DFT results

Q: What does r2SCAN+rVV10 give for polar o-HfO2 with 3.12% of the cations replaced by Be and 1.56% of the O sites left vacant as compensation (Hf31BeO63 SQS (one configuration), (001) film, in-plane strain +2% biaxial, single domain, long axis labelled 1, polarization axis labelled 3 with its sense taken from the fluorite parent) (remark: not checked against measurements)?
A: The elastic constant C44 is 87 GPa, the elastic constant C55 is 66 GPa and the elastic constant C66 is 106 GPa.

Q: What does r2SCAN+rVV10 give for ferroelectric Pca21-phase ZrO2 with uncompensated V_O (3.12% of O sites) (fully relaxed (zero stress), Zr32O62 supercell, single ferroelectric domain, Voigt axes 1 ∥ long lattice vector and 3 ∥ P counted from fluorite) (remark: not checked against measurements)?
A: The elastic constant C44 is 87 GPa, the elastic constant C55 is 90 GPa and the elastic constant C66 is 127 GPa.

Q: What does r²SCAN give for polar orthorhombic (space group No. 29) Hf0.5Zr0.5O2 co-substituted with Y (3.12% of cation sites) and Sc (3.12% of cation sites) plus compensating O-site vacancies (1.56% of O sites) (fully relaxed, one Hf15Zr15YScO63 special quasirandom structure (SQS), single-domain, x_1 along the long axis and x_3 along P, with P referenced to fluorite) (remark: not checked against measurements)?
A: The elastic constant C44 is 85 GPa, the elastic constant C55 is 80 GPa and the elastic constant C66 is 116 GPa.

Task: estimate the r²SCAN result for FE o-phase HfO2 (Pca2_1) containing substitutional Al (12.5% of cations, filling adjacent bc cation planes in turn) and compensating O vacancies (3.12% of O sites) (fully relaxed (zero stress), Hf28Al4O62 supercell, single ferroelectric domain, Voigt axes 1 ∥ long lattice vector and 3 ∥ P counted from fluorite) (remark: not checked against measurements; the polar phase is strongly distorted).
Answer: elastic constant C44 88 GPa, elastic constant C55 40 GPa and elastic constant C66 90 GPa

Task: estimate the LDA result for Ce-substituted Pca2₁ Hf0.5Zr0.5O2, 25% of cation sites (fully relaxed, one Hf12Zr12Ce8O64 special quasirandom structure (SQS), single-domain, x_1 along the long axis and x_3 along P, with P referenced to fluorite) (remark: not checked against measurements; the polar phase is strongly distorted).
Answer: elastic constant C44 72 GPa, elastic constant C55 69 GPa and elastic constant C66 98 GPa

Q: What does GGA-PBEsol give for polar orthorhombic (space group No. 29) Hf0.5Zr0.5O2 co-substituted with La (3.12% of cation sites) and Ga (3.12% of cation sites) plus compensating O-site vacancies (1.56% of O sites) (fully relaxed, one Hf15Zr15LaGaO63 special quasirandom structure (SQS), single-domain, x_1 along the long axis and x_3 along P, with P referenced to fluorite) (remark: not checked against measurements)?
A: The elastic constant C44 is 83 GPa, the elastic constant C55 is 81 GPa and the elastic constant C66 is 112 GPa.

Q: What does r2SCAN+rVV10 give for Al-doped polar orthorhombic (Pca2_1) ZrO2 with Al on 6.25% of cation sites, compensating vacancies on 1.56% and uncompensated vacancies on 1.56% of the O sites (fully relaxed, one Zr30Al2O62 special quasirandom structure (SQS), single-domain, x_1 along the long axis and x_3 along P, with P referenced to fluorite) (remark: not checked against measurements)?
A: The elastic constant C44 is 69 GPa, the elastic constant C55 is 49 GPa and the elastic constant C66 is 101 GPa.

Task: estimate the GGA-PBEsol result for Y-doped polar orthorhombic (Pca2_1) ZrO2 with Y on 6.25% of cation sites, compensating vacancies on 1.56% and uncompensated vacancies on 1.56% of the O sites (fully relaxed, one Zr30Y2O62 special quasirandom structure (SQS), single-domain, x_1 along the long axis and x_3 along P, with P referenced to fluorite) (remark: not checked against measurements).
Answer: elastic constant C44 74 GPa, elastic constant C55 71 GPa and elastic constant C66 100 GPa

Q: What does r2SCAN+rVV10 give for polar o-HfO2 with 3.12% of the cations replaced by Co and 1.56% of the O sites left vacant as compensation (fully relaxed, one Hf31CoO63 special quasirandom structure (SQS), single-domain, x_1 along the long axis and x_3 along P, with P referenced to fluorite) (remark: not checked against measurements)?
A: The elastic constant C44 is 91 GPa, the elastic constant C55 is 90 GPa and the elastic constant C66 is 130 GPa.

Q: What does r2SCAN+rVV10 give for polar o-ZrO2 with 3.12% of the cations replaced by Mg and 1.56% of the O sites left vacant as compensation (Zr31MgO63 SQS (one configuration), (001) film, in-plane strain +1% biaxial, single domain, long axis labelled 1, polarization axis labelled 3 with its sense taken from the fluorite parent) (remark: not checked against measurements)?
A: The elastic constant C44 is 79 GPa, the elastic constant C55 is 72 GPa and the elastic constant C66 is 105 GPa.

Task: estimate the r2SCAN+rVV10 result for polar o-Hf0.5Zr0.5O2 with 3.12% of the cations replaced by Ca and 1.56% of the O sites left vacant as compensation (Zr16Hf15CaO63 SQS (one configuration), (111) film, in-plane strain -3% biaxial, single domain, long axis labelled 1, polarization axis labelled 3 with its sense taken from the fluorite parent) (remark: not checked against measurements).
Answer: elastic constant C44 89 GPa, elastic constant C55 91 GPa and elastic constant C66 126 GPa

Q: What does r2SCAN+rVV10 give for polar orthorhombic (Pca21) ZrO2 with Nb on 3.12% of the cation sites and N on 1.56% of the anion sites (stress-free, one quasi-random Zr31NbO63N cell, single domain, axis 1 the long one and 3 along the polarization as counted from fluorite) (remark: not checked against measurements)?
A: The elastic constant C44 is 87 GPa, the elastic constant C55 is 89 GPa and the elastic constant C66 is 125 GPa.